First-principles data

compound	symmetry	theory	volume [Å^3/atom]
MgIr2B2	Fddd	DFT (r2SCAN)	13.7